{"formula": "copper diffusing along a symmetric Σ3 (112)[1-10] tilt boundary in FCC iridium", "xc": "r²SCAN", "remark": "this method missed its lab check", "vacancy-mediated migration barrier of substitutional Cu on Ir sites along [1-10], as an Cu–vacancy pair [eV]": 1.71, "vacancy-mediated migration barrier of substitutional Cu on Ir sites along [11-1], as an Cu–vacancy pair [eV]": 1.74, "migration activation energy E_m of interstitial(cy) Cu parallel to [1-10] [eV]": 1.25}